Calculated properties

r²SCAN ΔSCF on r²SCAN+rVV10 geometries run on bare m-HfO2(-111) surface, N atom (bonded to H, C and Si, and to Hf of the surface; donating an H bond to O; one of 2 alike) of intact adsorbed SiH2(NHtBu)2, at a coverage of 0.76/nm² (remark: not checked against measurements; at best metastable, as a reacted form is lower) finished: core-level N 1s binding-energy shift (relative to N bonded to H, C and Si in gaseous SiH2(NHtBu)2) = -0.17 eV, initial-state part of the N 1s shift (relative to N bonded to H, C and Si in gaseous SiH2(NHtBu)2) = 1.28 eV, final-state (screening) part of the N 1s shift (relative to N bonded to H, C and Si in gaseous SiH2(NHtBu)2) = -1.45 eV
rev-vdW-DF2 run on clean (001) surface of monoclinic ZrO2, ordered monolayer of the alcohol C18H38O (R-OH → RO* + H*, R = octadecyl, H* on a surface anion), grafting density 3.73 molecules/nm², 1 per simulation cell (remark: this kind of calculation missed its lab check) finished: film thickness from the topmost atom of the uncoated substrate to the topmost atom of the monolayer, ignoring hydrogen = 15.4 Å
ωB97M-V/SMD//B3LYP-D4 with no outer waters run on [Co(C3H2O4)2(H2O)2]⁻(aq), octahedral, singlet, ligand bound by 4 carboxyl O; ligand, in any protonation state: malonate finished: intrinsic atomic orbital partial charge on cobalt = 1.46 e, mean intrinsic atomic orbital charge per malonate ligand = -1.40 e, average H2O ligand charge (IAO) = 0.17 e, q_IAO(most positive H) = 0.442 e
transition-state theory with Eckart tunneling on PBE0-D3(BJ)//ωB97X-D3(BJ) run on gas-phase protolysis WH2Cp2 + CH3CH(CH3)OH → WH(CH3CH(CH3)O)Cp2 + H2 (remark: the same calculation in ωB97M-V missed its lab check on rates) finished: log10 k_HPL at 100 °C (k in cm³/molecule/s) = -46.0, log10 k_HPL at 200 °C (k in cm³/molecule/s) = -39.6, log10 k_HPL at 300 °C (k in cm³/molecule/s) = -35.4, log10 k_HPL at 400 °C (k in cm³/molecule/s) = -32.3
DD-PBE0 on HSE06 geometries run on HfZrO4 (HZO) (Pc, monoclinic), La substitutional on Hf paired with a vacancy on the O sublattice (LaHf–VO), spin-1/2 center of approximate C1 symmetry in the 0 charge state, on the O site bonded to 2 Hf and 1 Zr (mean bond length 2.11 Å), polar o-phase, Hf and Zr ordered on alternate (001) planes finished: integrated spin density summed over all Hf sites = 0.15 electrons, integrated spin density summed over all La sites = 0.19 electrons, integrated spin density summed over all O sites = 0.32 electrons, integrated spin density summed over all Zr sites = 0.34 electrons
rev-vdW-DF2 with spin-orbit coupling run on a bilayer of boron phosphide on MoSSe (S-Mo-Se from the bottom) in AbA Cb stacking, sites lettered from the bottom, anions in capitals, strained to a common lattice (remark: not checked against measurements) finished: Ev(K) vs. top-surface vacuum level = -5.077 eV, contribution of layer 1 from the bottom to the valence band maximum = 80 %, contribution of layer 2 from the bottom to the valence band maximum = 20 %, EC(K) − E_vac,top = -4.441 eV, CBM weight on layer 1 from the bottom = 4 %, CBM weight on layer 2 from the bottom = 96 %
HSE06 run on diamond (carbon), substitutional Au (AuC), net charge +1, S = 1 spin state, roughly trigonal (C_3v) finished: integrated spin density summed over all Au sites = 0.37 electrons, integrated spin density summed over all C sites = 1.63 electrons
rev-vdW-DF2 run on reaction HF* → F* + H* on Al/Cu-terminated η2-CuAl(001) (axes b < c < a) finished: r(F···H) of the scissile bond in the transition structure = 1.20 Å, abs(ν_imag) at the TS, rigid slab = 862 1/cm, total net Bader charge of the adsorbed species in the TS geometry = -0.51 e, change in forward activation energy on including zero-point energy = -0.14 eV
r²SCAN+rVV10 run on bilayer of WSiGeN4 (N-Ge-N-W-N-Si-N from the bottom) on WSiGeN4 (N-Si-N-W-N-Ge-N from the bottom) sliding from AbBcBbA BcCaCcB to AbBcBbA CaAbAaC stacking, site order: bottom to top, uppercase = anion (remark: this method missed its lab check) finished: shear DW width (FK model) = 6.50 nm
HSE06 on r²SCAN geometries run on low-density a-InGaZnO4 (ρ = 4.75 g/cm³), O atom (bonded to 1 In, 1 Ga and 1 Zn; 3.38 Å from the defect) at interstitial H (charge -1; as a hydroxyl; nearest metals In at 2.5 Å, Zn at 2.7 Å, Zn at 2.7 Å, In at 3.6 Å and Ga at 3.6 Å) (remark: such values missed their lab check; a learned potential made the glass; metals trap two of the electrons, and in HSE06 such forms are almost never as stable as charge +1) finished: electric quadrupole coupling constant C_Q of the O-17 nucleus = 6.10 MHz
optB88-vdW//rev-vdW-DF2 run on W–Cl bond cleavage in WCl* on Si-terminated tetragonal WSi2(112) precovered to 12.1 Si per nm², A = 1.24 nm² (remark: this method puts whole depositions too far uphill; the surface itself rearranges; the layer rearranges into a higher form than its reference, and a lower one may exist) finished: energy change of the surface reaction, each species adsorbed on its own = -0.35 eV
r2SCAN run on amorphous indium gallium oxide with an atomic In:Ga ratio of 3:1, O atom (bonded to 3 In and 1 Ga at 2.10 to 2.25 Å), pristine structure from quench run 8 (remark: such values missed their lab check; a learned potential made the glass) finished: electric quadrupole coupling constant C_Q of the O-17 nucleus = 1.93 MHz, asymmetry parameter η of the electric field gradient tensor = 0.36